First-principles data

monoclinic Ca₂Re₈BeB₇ in Cm, #8 was studied in r²SCAN, where its magnetization M equals 0.00 μB/atom.